- monoclinic HfO2, carbon-nitrogen pair (C_O–N_O), charge +2, spin 1/2, on the O site with 3 Hf at a mean 2.08 Å and the O site with 3 Hf at a mean 2.08 Å, about C1 symmetry, nucleus: Hf with 5 O at 2.05 to 2.15 Å, 1 N at 2.25 Å and 1 C at 2.27 Å, 2.27 Å from the atom with the most spin: HSE06 (remark: hardly checked against measurements for such a metal; the orbital term is left out, and may be large; the isotropic part lacks core polarization) isotropic ¹⁷⁷Hf hyperfine coupling a -17.6 MHz, axial ¹⁷⁷Hf hyperfine coupling b (A∥ = a + 2b) 15.4 MHz